Q: What does ωB97M-V//r2SCAN+rVV10 give for the reaction O-SiH(NMe2)2* + H2O2 → O-Si(NMe2)2(OH)* + H2O (oxidant's insertion; following O-H* + SiH(NMe2)3 → O-SiH(NMe2)2* + HNMe2; the grafted Si is bonded to one O of the surface) on α-cristobalite SiO$_2$(101) surface with a single-silanol density of 4.9 nm⁻² (slab model with a 1.63 nm² lateral cell) (remark: not checked against measurements)?
A: The adsorption energy before reaction (negative if bound) is -0.74 eV, the reaction energy from separated reactants to separated products is -4.71 eV, the best-site reaction energy including product desorption, from separated reactants to separated products (best of the sites found) is -4.82 eV, the ΔE$_{rxn}$ from the separated reactants to the adsorbed products, prior to desorption is -5.38 eV and the energy cost of desorbing the gaseous product from the surface is 0.67 eV.

Task: estimate the r²SCAN result for an O atom (bonded to 1 In, 1 Ga and 1 Zn; to 2 In and 1 Ga without the defect; 2.46 Å from the defect) at an O vacancy holding one H (charge -1; as H on metal; the missing O was bonded to 2 In, 1 Ga and 1 Zn; nearest metals Ga at 1.8 Å, Zn at 1.9 Å, In at 2.3 Å, In at 3.5 Å and In at 3.6 Å) in a-InGaZnO$_4$ cooled at a rate of 270 × 10¹² K/s (remark: such values missed their lab check; a learned potential made the glass; metals trap two of the electrons, and in HSE06 such forms are almost never as stable as charge +1; includes a lasting rearrangement of the glass).
Answer: ¹⁷O quadrupolar coupling constant C_Q 3.72 MHz and asymmetry parameter η of the electric field gradient tensor 0.43